Computed values

Task: estimate the r2SCAN+rVV10 result for the reaction P=O + NH3 → P(NH2)-OH of one molecule with one P=O bond in borophosphosilicate glass with three B and two P to 14 Si (modelled as Si28B6P4O75) (at one 1.46 Å bond picked for a low product, with the attacked P bonded to 4 O, and the double bond's O to 1 P) (remark: the glass is a bond-switching model; other bonds change too).
Answer: ZPE(pre-reaction complex) − ZPE(free molecule) − ZPE(empty glass) 0.20 eV and ΔE_ZPE for the reaction (starting from the free gas and the empty glass) 0.12 eV

Q: What does r2SCAN+rVV10 give for the reaction Si-C + H2S → Si-SH + H-C of one molecule with one Si-C bond in hydrogenated amorphous silicon carbon nitride (SiCN:H) with 39 at.% H (model composition Si36N22C28H54) (at a typical Si–C linkage of 1.9 Å, target Si bonded to 1 N and 3 C, leaving C to 1 H and 3 Si, with Si–C–X angles of 104°, 110° and 121°) (remark: the glass is a bond-switching model)?
A: The ZPE(pre-reaction complex) − ZPE(free molecule) − ZPE(empty glass) is 0.12 eV, the ZPE correction to the barrier measured from the separated reactants (free gas and empty glass) is 0.03 eV and the ΔE_ZPE for the reaction (starting from the free gas and the empty glass) is 0.14 eV.

Task: estimate the r2SCAN+rVV10 result for the reaction Si-O + HF → Si-F + H-O of one molecule with one Si-O bond in porous carbon-doped oxide (SiCOH) with a methyl-to-silicon ratio of 2:3 (Si27C18O45H54 supercell) (one bond selected for low ETS, r = 1.64 Å, θ(Si–O–Si) = 128°, nearest neighbors of attacked Si: 3 O and 1 C, of leaving O: 2 Si) (remark: the glass is a bond-switching model).
Answer: ZPE(pre-reaction complex) − ZPE(free molecule) − ZPE(empty glass) 0.08 eV, ZPE correction to the barrier measured from the separated reactants (free gas and empty glass) 0.01 eV and ΔE_ZPE for the reaction (starting from the free gas and the empty glass) 0.08 eV